Calculated properties

Calculations on SrPbZn2Cl8 (space group I-4) with DFT (PBEsol) (remark: doubtful) yield a directionally averaged hole effective mass (harmonic mean) of 1.248 m_0.

With hybrid DFT (HSE06), we obtain for TiTaCr4 (space group F-43m) (remark: doubtful: it includes the strain energy of another functional's geometry) a ΔHf of 0.61 eV/atom.

With DFT (r2SCAN), we obtain for MnNi2 (space group P21/m) (remark: doubtful: the cell isn't fully relaxed) a volume of 11.4 Å3/atom.

With GW (G0W0@PBEsol), we obtain for Pb2Al2O5 (space group Immm) a theoretical Eg of 3.41 eV.

With hybrid DFT (HSE06), we obtain for InAl5P2As4 (space group Cm) a theoretical Eg of 1.95 eV.

With DFT (r2SCAN), we obtain for CuSbTe2 (copper antimony ditelluride) (space group Cmmm) a N(E) within ~0.2 eV of EF of 0.440 states/eV per atom.

With hybrid DFT (HSE06), we obtain for Hg2Cd4S2Te3Se (space group Cm) a theoretical smallest direct gap of 0.433 eV.

Calculations on Ni7Pb (space group Fm-3m) with GAM yield a net magnetic moment μ of 0.37 μB per atom.

With DFT (PBEsol), we obtain for Co3Ni (space group P-6m2) a ΔHf of 0.00 eV/atom.

With rev-vdW-DF2, we obtain for HfSnPt2Se8 (space group P2/m) (under biaxial strain of +0.75% in the (001) plane) a volume of 23.6 Å3/atom.

Calculations on MnCr2TiSe6 (space group R3) with hybrid DFT (HSE06) yield a theoretical Eg of 0.51 eV.

Calculations on Ru11Si5 (space group Pm-3m) (cell parameters taken from Fe11Si5) with DFT (LDA) yield a N(E) within ~0.4 eV of EF of 0.732 states/eV per atom.

With SOGGA, we obtain for I2Br (space group C2) (ε_[100] = -1%, uniaxial) an effective mass of electrons of 0.73 m_0.

Calculations on Ru3OsTe4Se4 (space group C2/m) (uniaxially strained by +1.5% along [100], zero transverse strain) with DFT (r2SCAN) yield an average nearest-neighbor distance of 2.548 Å, a minimum first-shell coordination distance d_min of Os of 2.508 Å and a longest center-to-vertex distance in the Os coordination polyhedron of 2.619 Å.

With DFT (r2SCAN), we obtain for Pt7Ni5 (space group Pmm2) (under biaxial strain of -1% in the (010) plane) a net magnetic moment μ of 0.55 μB per atom.

With r2SCAN+D3(BJ), we obtain for HfSn2S2Se4 (space group P3m1) a directionally averaged hole effective mass (harmonic mean) of 0.592 m_0, a G_Hill of 21.73 GPa, a polycrystalline Young's modulus (Hill) of 53.81 GPa, a C11 of 125.6 GPa and a C12 of 30.25 GPa.